Computed values

* KCu₂F₆ [Ima2]: r2SCAN+rVV10 atomic volume 14.2 Å³ per atom
* Cu₂RuO₅ [Immm]: r2SCAN meta-GGA formation energy per atom -0.70 eV atom⁻¹
* ZrMoGa₃ [Pmma]: r2SCAN meta-GGA mass density 7.78 g cm⁻³, ΔE vs. competing phases 148 meV/atom, atomisation energy per atom 4.28 eV atom⁻¹, electronic density of states at the Fermi level N(E_F) 0.54 per eV per atom
* CaCu2O3 [C2/c]: r2SCAN meta-GGA mass density 5.18 g cm⁻³, atomisation energy per atom 4.61 eV atom⁻¹
* Ti₂FeCoSi [Imm2]: r2SCAN meta-GGA atomic volume 13.6 Å³ per atom
* Li₅CoO₄ [P2/c]: r2SCAN meta-GGA modulus of rigidity (G) 85 GPa, Young's modulus E 204 GPa
* Pt₂TeSe₄ [P3̄]: r2SCAN+rVV10 formation energy per atom -0.35 eV atom⁻¹
* Na₂GaNb₂N₅ [P3m1]: r2SCAN meta-GGA calculated band gap 0.75 eV